First-principles data

r2SCAN gives Heusler InPd₂Mn ((001) plane strained biaxially by +2%) a magnetic moment of 1.11 μB/atom. vdW-DF-C09 gives Ni₇Ge [No. 225] a magnetic moment of 0.30 μB/atom. vdW-DF2 predicts that Co2CuIn2 [I4/mmm] (+2.4% uniaxial strain along [100], other dimensions held) has a magnetic moment of 0.56 μB/atom. PBEsol predicts that Ru2CoCu5 [P3m1] has a magnetic moment of 0.14 μB/atom. MS0 gives CoPt₅Mn₂ [No. 156] ((0001) plane strained biaxially by +1.5%) a magnetic moment of 1.33 μB/atom. HSE06 predicts that Fe3Co4Mn3 [P3m1] (on the lattice of Fe3Co4Pd3) has a magnetic moment of 2.88 μB/atom. PBEsol gives NiAlO₃ [No. 161] a magnetic moment of 0.20 μB/atom. PBEsol+SOC predicts that CoPt4Ge3 [I4/mmm] has a magnetic moment of 0.00 μB/atom. MS1 predicts that β-O has a magnetic moment of 1.00 μB/atom. LDA predicts that AuNi₆Ag [No. 123] has a magnetic moment of 0.36 μB/atom. GAM predicts that CrTaTi₄Si₄ [No. 156] has a magnetic moment of 0.30 μB/atom. WC predicts that CuNpSbO [No. 129] (sheared by +5.4% between the [110] and [001] axes) has a magnetic moment of 0.82 μB/atom. r2SCAN predicts that AlVLa₂O₆ [No. 123] has a magnetic moment of 0.20 μB/atom. r2SCAN gives GdCsS₂ [No. 194] a magnetic moment of 1.75 μB/atom. PBEsol+SOC gives Bi₂PrZn₃ [No. 164] (constrained to the Li₃PrBi₂ lattice) a magnetic moment of 0.38 μB/atom. AM05 predicts that Li2LuMnSe4 [P2/m] has a magnetic moment of 0.50 μB/atom. PBEsol predicts that SnFe₇ [No. 139] (-2% [001] uniaxial strain) has a magnetic moment of 1.95 μB/atom. HSE06 gives RuCaSr₂O₆ [No. 87] ((001) biaxial strain, ε∥ = -2.4%, ε⊥ = 0) a magnetic moment of 0.20 μB/atom. r2SCAN gives AuFeCaSi₂ [No. 119] (remark: not the ground state) a magnetic moment of 0.52 μB/atom. SOGGA gives Ni₂PtMnW₂ [No. 99] a magnetic moment of 0.00 μB/atom. LDA+U gives ZrFeBiSrO₆ [No. 146] (remark: not the ground state) a magnetic moment of 0.50 μB/atom. HSE12 gives FeRu₂LaO₆ [No. 146] (remark: doubtful) a magnetic moment of 0.30 μB/atom. PBEsol predicts that Au₂Co₇ [No. 162] (constrained to the Pd₇Au₂ lattice) has a magnetic moment of 1.42 μB/atom. HSE06 predicts that NiRb₃O₂ [No. 136] (+1.5% [110] uniaxial strain) has a magnetic moment of 0.17 μB/atom.